{"formula": "MgIrGa", "sg": "I4mm", "case": "+2% (001) biaxial strain", "xc": "hybrid DFT (HSE06)", "DOS near EF (about ±0.2 eV) [states/eV per atom]": 0.291, "⟨vF⟩ [10⁵ m/s]": 3.405, "E_strained − E_unstrained [meV atom⁻¹]": 9.040, "mean in-plane stress (negative in compression) [GPa]": 4.540}
{"formula": "AsCl2Br", "sg": "P1", "case": "P = 6 GPa", "xc": "DFT (LDA)", "lowest optical phonon frequency at Γ (imaginary shown as negative) [cm⁻¹]": 74.27}
{"formula": "In2GaP2As", "sg": "C2", "xc": "r²SCANh", "mean atomic volume [Å³ per atom]": 24.5}
{"formula": "HfNiGe2", "sg": "P4/nmm", "xc": "DFT (r2SCAN)", "remark": "without LO-TO splitting", "top zone-centre optical mode [cm⁻¹]": 267}
{"formula": "Ba4SbCl5", "sg": "Immm", "xc": "hybrid DFT (HSE06)", "formation enthalpy [eV per atom]": -2.37}
{"formula": "HfRuCoAl", "sg": "F-43m", "xc": "DFT (PBEsol)", "mean atomic volume [Å³ per atom]": 14.0}
{"formula": "In3AlN3As", "sg": "Pmm2", "xc": "hybrid DFT (HSE06)", "lowest optical phonon frequency at Γ (imaginary shown as negative) [cm⁻¹]": 69.40}
{"formula": "RbVCl3", "sg": "P6_3/mmc", "xc": "DFT (PBEsol)", "remark": "not the ground state; without LO-TO splitting", "top zone-centre optical mode [cm⁻¹]": 335}
{"formula": "BaSrSn", "sg": "F-43m", "xc": "DFT (r2SCAN)", "mass per unit volume [g/cc]": 4.091, "mean NN distance [Å]": 3.565, "unit-cell parameter a [Å]": 8.233, "⟨d⟩ from the Sn site to its 8 NNs [Å]": 3.565}
{"formula": "ZnCN2", "sg": "I-42d", "xc": "DFT (r2SCAN)", "remark": "without LO-TO splitting", "top zone-centre optical mode [cm⁻¹]": 2109}
{"formula": "SrCaO2", "sg": "P4/mmm", "xc": "DFT (LDA)", "remark": "without LO-TO splitting", "top zone-centre optical mode [cm⁻¹]": 393}
{"formula": "HPbSI", "sg": "C2/m", "xc": "DFT (r2SCAN)", "remark": "doubtful: it includes the strain energy of another functional's geometry", "formation enthalpy [eV per atom]": -0.58}